DFT results

Q: What does GGA-PBEsol give for Sr$_{4}$NbSb$_{3}$O$_{14}$ (Cm, monoclinic)?
A: The minimum first-shell distance around O is 1.890 Å and the largest O–ligand distance in the first coordination shell is 2.114 Å.

Q: What does r2SCAN meta-GGA give for Ba2LaIrO6 (C2/m)?
A: The minimum first-shell distance around O is 1.973 Å and the largest O–ligand distance in the first coordination shell is 1.977 Å.

Task: estimate the HSE06 hybrid DFT result for beta-trilithium tantalate.
Answer: minimum first-shell distance around O 1.881 Å and largest O–ligand distance in the first coordination shell 2.234 Å

Task: estimate the GGA-PBEsol result for lithium chromite (C2/m, monoclinic).
Answer: minimum first-shell distance around O 1.983 Å and largest O–ligand distance in the first coordination shell 2.119 Å

Q: What does r2SCAN meta-GGA give for YLuH$_{2}$O$_{2}$S$_{2}$ (Pm, monoclinic)?
A: The minimum first-shell distance around O is 0.972 Å and the largest O–ligand distance in the first coordination shell is 0.973 Å.

Task: estimate the HSE06 hybrid DFT result for wolframite-type gallium orthotantalate (P2/c, monoclinic).
Answer: minimum first-shell distance around O 1.897 Å and largest O–ligand distance in the first coordination shell 2.117 Å

Task: estimate the r2SCAN+D3(BJ) result for C$_{6}$N$_{6}$O$_{3}$ (P2$_{1}$, monoclinic).
Answer: minimum first-shell distance around O 1.191 Å and largest O–ligand distance in the first coordination shell 1.383 Å

Q: What does r2SCAN meta-GGA give for Na$_{3}$Mn$_{2}$BiO$_{6}$ (C2, monoclinic)?
A: The minimum first-shell distance around O is 1.933 Å and the largest O–ligand distance in the first coordination shell is 1.999 Å.

Task: estimate the r2SCAN meta-GGA result for Ta2MoO8 (Cmm2) (+6.75% shear strain between [010] and [001]).
Answer: minimum first-shell distance around O 1.715 Å and largest O–ligand distance in the first coordination shell 2.225 Å

Q: What does GGA-PBEsol give for PdPtBi2O8 (P2/m)?
A: The minimum first-shell distance around O is 1.965 Å and the largest O–ligand distance in the first coordination shell is 2.393 Å.

Task: estimate the HSE06 hybrid DFT result for gamma-TaNO.
Answer: minimum first-shell distance around O 1.908 Å and largest O–ligand distance in the first coordination shell 1.973 Å

Task: estimate the r2SCAN meta-GGA result for W10O29 (P2/m) (+1.2% shear strain between [001] and [010]).
Answer: minimum first-shell distance around O 1.745 Å